Compound  Space group  System  Functional  Result
SrVCoP2  I-4m2  -  DFT-r2SCAN  average DOS within approximately ±0.4 eV of the Fermi level 0.588 states/eV per atom; spin polarization near E$_F$ -12.12 %; largest on-site spin moment 1.252 μ_B
monoclinic SnCu$_2$Ca$_2$(010)  No. 15  8.4 Å thick  DFT (LDA)  WF 3.43 eV